DFT results

InGaZnO4 (amorphous), In atom (bonded to 6 O; 3.33 Å from the defect) at an O vacancy holding one H (charge +1; as H on metal; the missing O was bonded to 2 In and 1 Ga; nearest metals Ga at 1.9 Å, In at 2.1 Å, In at 2.7 Å, In at 3.5 Å and In at 3.6 Å) by DFT (r2SCAN) (remark: such values missed their lab check, which had only other elements; a learned potential made the glass) -> ¹¹⁵In nuclear quadrupole coupling constant (C_Q) 143 MHz, asymmetry parameter of the nuclear quadrupole interaction 0.31